{"formula": "orthorhombic HfPd", "sg": "Pmma", "xc": "r²SCAN+rVV10", "volume [Å³/atom]": 18}
{"formula": "tetragonal Ir3ZnB2", "sg": "P42/mmc", "xc": "r2SCAN", "volume [Å³/atom]": 12}
{"formula": "rhombohedral RaNpN2", "sg": "R-3m", "xc": "r2SCAN", "volume [Å³/atom]": 19}
{"formula": "trigonal RbAl(SeO4)2", "sg": "P-3", "xc": "r2SCAN", "volume [Å³/atom]": 15}